Simulation summary

At the r²SCAN-D4/SMD//B3LYP-D4 level, H3O⁺-assisted hydrolysis of the Hf–N bond of HfF3-NH2 (a model cluster for the oxidized hafnium nitride surface) in water (3 further explicit waters, etchant at 1 mol/L, hydrolysis) (remark: this method missed its lab check; the metal has fewer neighbors than in many solids, so may react far more easily than its film; the metal may hold too few waters; ωB97M-V's barriers on metals are below measured ones) shows a Gibbs free energy barrier at 25 °C (largest rise from the reactants or any preceding minimum) of 45.4 kJ/mol and a log10 of the per-bond transition state theory rate in s⁻¹ at 25 °C in 1 M etchant of 4.8.

At the r²SCAN-D4/SMD//B3LYP-D4 level, the aqueous-phase F⁻ attack that cleaves the Si–N bond of the SiN_x model cluster Si(NH2)2(OH)-NHSiH3 (no further explicit waters, etchant at 1 mol/L, associative path) (remark: this method missed its lab check; with so few waters the barrier may be far off; ωB97M-V's Si-N barriers are far below those from measured etch rates) shows a Gibbs free energy barrier at 25 °C (largest rise from the reactants or any preceding minimum) of 65.3 kJ/mol and a log10 of the per-bond transition state theory rate in s⁻¹ at 25 °C in 1 M etchant of 1.3.

According to ωB97M-V/SMD//B3LYP-D4, the aqueous Si(OH)3-OSi(OSiH3)3 + HF + H3O⁺ reaction (Si–O cleavage, SiO2 cluster model) (3 further explicit waters, etchant at 1 mol/L, its parts already together, associative path) (remark: this method missed its lab check) has a Gibbs free energy barrier at 25 °C (largest rise from the reactants or any preceding minimum) of 62.3 kJ/mol and a log10 of the pseudo-first-order Eyring rate constant per bond in s⁻¹ at 25 °C and 1 mol/L preassociated etchant of 1.9.

At the r²SCAN-D4/SMD//B3LYP-D4 level, Ge-Ge bond cleavage by F⁻ in the germanium cluster model GeH2(GeH3)-GeH3 in water (4 further explicit waters, etchant at 1 mol/L, direct path with no adduct) (remark: this method missed its lab check; ωB97M-V's barriers for Ge and SiGe are far above those from measured etch rates) shows a Gibbs free energy barrier at 25 °C (largest rise from the reactants or any preceding minimum) of 144.7 kJ/mol and a log10 of the per-bond transition state theory rate in s⁻¹ at 25 °C in 1 M etchant of -12.6.

According to LC-ωPBE-D3(BJ)/SMD//B3LYP-D4, the aqueous cleavage of the Si-C bond of Si(OH)3-CH2F (a cluster model of a low-k film, as made or after a plasma) by acid hydrolysis with H3O⁺ (3 further explicit waters, etchant at 1 mol/L, an alternative to the lowest path found, associative path) (remark: this method missed its lab check; probably too high, as the hydronium must stay beside the bond) has a Gibbs free energy barrier at 25 °C (largest rise from the reactants or any preceding minimum) of 198.5 kJ/mol.

At the r²SCAN-D4/SMD//B3LYP-D4 level, OH⁻-induced splitting of SiF3-OSi(OH)3 (SiO2 model cluster) at its Si–O bond under aqueous conditions (4 further explicit waters, etchant at 1 mol/L, a second alternative to the lowest path found, associative path) (remark: this method missed its lab check) shows a Gibbs free energy barrier at 25 °C (largest rise from the reactants or any preceding minimum) of 54.9 kJ/mol.

According to DLPNO-CCSD(T)/CBS//B3LYP-D4 plus ωB97M-V/SMD solvation, hydrolysis of the Si–O bond in the SiO2 cluster model Si(OSiH3)F2-OSiH3 by H2O in aqueous solution (no further explicit waters, etchant at 1 mol/L, direct path with no adduct) (remark: this method missed its lab check) has a Gibbs free energy barrier at 25 °C (largest rise from the reactants or any preceding minimum) of 138.8 kJ/mol and a base-10 logarithm of the per-bond Eyring rate (s⁻¹) in neat water at 25 °C of -11.5.

At the DLPNO-CCSD(T)/CBS//B3LYP-D4 plus ωB97M-V/SMD solvation level, the oxidative attack of H2O2 on the Si–Si bond of SiH(SiH3)2–SiH3 (a cluster representing silicon) in water (1 further explicit water, etchant at 1 mol/L, an alternative to the lowest path found, one-step oxidation) (remark: this method missed its lab check) shows a Gibbs free energy barrier at 25 °C (largest rise from the reactants or any preceding minimum) of 159.7 kJ/mol.